## magnesium beryllium nitride (MgBe₂N₂) (P3̄m1, #164)
PBEsol results
formation energy: -1.14 eV/atom